Mg6SeS5 (C2/m), N(Se) by r2SCAN with HSE06 band edges (remark: further charges may be stable) => PL FWHM (300 K, electron capture, initial charge 0) 0.61 eV
brannerite-type ZnV2O6, Cl(O), lattice site 4i, frac. coords [0.35, 0, 0.89] by hybrid DFT (HSE06) => 300 K emission peak width (FWHM) for capture of a VBM hole by the 0 charge state 0.66 eV
Mo2O4(P2O7) (Pnma), W(Mo), crystallographic site 4c, frac. coords. [-0.0, 0.25, 0.22] by r2SCAN with HSE06 band edges => PL FWHM (300 K, electron capture, initial charge +1) 0.77 eV
Ag2W2O7 (P-1), O(i) by r2SCAN with HSE06 band edges => PL FWHM (300 K, electron capture, initial charge 0) 0.48 eV
Mg3TeSe2 (Cc), F(Te) by r2SCAN+rVV10 with HSE06 band edges => 300 K emission peak width (FWHM) for capture of a VBM hole by the 0 charge state 0.61 eV
YTa3O9 (P21/m), V(O), Wyckoff 2e, x = 0.1, y = 0.25, z = 0.98 by r2SCAN with HSE06 band edges (remark: further charges may be stable; By its imaginary polar vibration the perfect crystal would distort at 0 K, and these numbers are for the undistorted form) => 300 K emission peak width (FWHM) for capture of a VBM hole by the +1 charge state 0.60 eV
BaGe2O5 (Cmce), V(Ge), site (0, -0.0, 0.36), multiplicity 8, Wyckoff letter f by r2SCAN with HSE06 band edges => PL FWHM (300 K, electron capture, initial charge +1) 0.71 eV
Tb3WO6(BO3) (P63), F(O), crystallographic site 6c, frac. coords. [0.2, 0.73, 0.67] by r2SCAN with HSE06 band edges (remark: further charges may be stable) => 300 K emission peak width (FWHM) for capture of a VBM hole by the 0 charge state 0.67 eV
tetragonal LaOF, Mg(La) by r2SCAN with HSE06 band edges (remark: further charges may be stable) => PL FWHM (300 K, electron capture, initial charge 0) 0.76 eV
ordered Zr0.5Ti0.5O2 (P2/c), F(O), at (x, y, z) = (0.24, 0.08, 0.59), Wyckoff 4g by r2SCAN with HSE06 band edges (remark: further charges may be stable) => 300 K emission peak width (FWHM) for capture of a VBM hole by the 0 charge state 0.62 eV
zircon-type LuVO4 (I41/amd), interstitial Lu by r2SCAN with HSE06 band edges (remark: further charges may be stable) => 300 K emission peak width (FWHM) for capture of a VBM hole by the +2 charge state 0.69 eV
LaTa3O9 (P21/m), V(La) by r2SCAN with HSE06 band edges (remark: By its imaginary polar vibration the perfect crystal would distort at 0 K, and these numbers are for the undistorted form) => PL FWHM (300 K, electron capture, initial charge -2) 0.74 eV